First-principles data

Crystal & Symmetry & Method & Average volume per atom [Å³/atom] \\
\hline
La$_{2}$AgAuGa$_{4}$ & Amm2 & DFT-HSE06 & 21.3 \\
Nb$_{2}$W$_{4}$PtAl & Pm & PET-OMat-S (machine-learned potential) & 16.4 \\
rock salt thorium(IV) carbide & Fm$\bar{3}$m & DFT-r2SCAN & 19.3 \\
NdSbTe & P4/nmm & MACE-MPA-0 (machine-learned potential) & 30.2 \\
TiNb$_{2}$Mo & F$\bar{4}$3m & PET-OMat-S (machine-learned potential) & 17.1 \\
Sc2PtPdGa4 & Amm2 & DFT-r2SCAN & 16.8 \\
ordered SrPd$_{2}$Sn$_{0.5}$Ge$_{1.5}$ & P$\bar{4}$m2 & PET-OMAD-S (machine-learned potential) & 20.1 \\
Ag8Au2Sn2Bi3Sb & Fmm2 & DFT-PBEsol & 20.7 \\